Simulation summary

With BLYP, we obtain for CaTiO2Te in P3m1, no. 156 a density of states within about 0.2 eV of the Fermi level of 0.234 states/eV per atom.

With DFT-LDA, we obtain for Ge2Si in I4/mmm, no. 139 a density of states within about 0.2 eV of the Fermi level of 0.461 states/eV per atom, a mean Fermi velocity of 12.10 10⁵ m/s and an energy relative to the Pmn21 structure of 350.8 meV/atom.

Calculations on Ta3TiC4 in Pmmm, no. 47 (+3% [010] uniaxial strain) with PW91 (remark: doubtful: the k-mesh, or the interpolation on it, may be too coarse) yield a density of states within about 0.2 eV of the Fermi level of 0.340 states/eV per atom.

With WC, we obtain for B2 MgAu (+3% biaxial strain parallel to (111), zero out-of-plane strain) a density of states within about 0.2 eV of the Fermi level of 0.298 states/eV per atom and a mean Fermi velocity of 13.14 10⁵ m/s.

With r²SCAN, we obtain for cubic Laves phase LuAl2 (+0.75% isotropic strain within the (001) plane) a density of states within about 0.2 eV of the Fermi level of 0.540 states/eV per atom.

Calculations on GeScGaS4 in R3m, no. 160 (at the lattice parameters of GeScSbS4) with r²SCAN yield a density of states within about 0.2 eV of the Fermi level of 0.162 states/eV per atom.

With GGA-PBE, we obtain for MoCo2B4 in Immm, no. 71 (+3% isotropic strain within the (010) plane) a density of states within about 0.2 eV of the Fermi level of 0.282 states/eV per atom.

With DFT-LDA, we obtain for CsCl-type AgZn (+1% [111] uniaxial strain) a density of states within about 0.2 eV of the Fermi level of 0.238 states/eV per atom, a mean Fermi velocity of 14.74 10⁵ m/s, an energy relative to the unstrained cell of 0.742 meV/atom and a uniaxial stress, positive in tension of 1.743 GPa.

Calculations on C15 CaPd2 with WC+U yield a density of states within about 0.2 eV of the Fermi level of 0.560 states/eV per atom.

Calculations on CaSrAl7Ge in P4mm, no. 99 (at the lattice parameters of BaSrAl7Ge) with GGA-PBEsol (remark: doubtful) yield a density of states within about 0.2 eV of the Fermi level of 0.326 states/eV per atom.

Calculations on CoAg in P-6m2 with revPBE yield a density of states within about 0.2 eV of the Fermi level of 0.919 states/eV per atom, a mean Fermi velocity of 3.690 10⁵ m/s, a spin polarisation near the Fermi level of -68.11 % and a largest spin moment on one atom of 1.885 μB.

Calculations on CoNiGeSi in P21 (+3% biaxial strain in the (010) plane) with PW91 yield a density of states within about 0.2 eV of the Fermi level of 0.480 states/eV per atom.